At the PBEsol level, Ag substituting for Ru at the Σ5 (310)[001] symmetric tilt grain boundary in CsCl-type RuAl (one solute atom per 0.84 nm²) (remark: not checked against measurements) shows a solute segregation energy to the energetically preferred site from a substitutional site in bulk RuAl (negative if bound) of -0.02 eV. At the r2SCAN level, Ti substituting for Al at the metastable form of the coincidence interface of RuAl(110) with O-terminated α-quartz SiO2(0001) (substituting on the most compressed Al site, one solute atom per 1.26 nm², matched at 10:6 surface cells, rotated by 0°, SiO2 strained by 1.1% and -1%) (remark: not checked against measurements; an idealized interface, with no sites tried inside the SiO2; the partner has distorted; the clean interface may be only metastable; may not be fully relaxed; the host has moments that may be an artifact; the interface was relaxed in a higher electronic state) shows an E_seg relative to a substitutional site in bulk RuAl (negative if bound) of 0.53 eV. According to r2SCAN, P substituting for Al at the coincidence interface of RuAl(110) with Si-terminated 3C-SiC(111) (substituting for Al 1.4 Å from the interface plane, one solute atom per 1.64 nm², matched at 13:20 surface cells, rotated by 16.1°, SiC strained by 0.8% and -1.3%) (remark: not checked against measurements; an idealized interface, with no sites tried inside the SiC; the host has moments that may be an artifact) has an E_seg relative to a substitutional site in bulk RuAl (negative if bound) of -0.52 eV. According to PBEsol, S substituting for Al at the coincidence interface of RuAl(110) with N-terminated TiN(111) (one solute atom per 1.64 nm², matched at 13:21 surface cells, rotated by 11.3°, TiN strained by 1.7% and -1.2%) (remark: not checked against measurements; an idealized interface, with no sites tried inside the TiN) has a solute segregation energy to the energetically preferred site from a substitutional site in bulk RuAl (negative if bound) of 0.12 eV.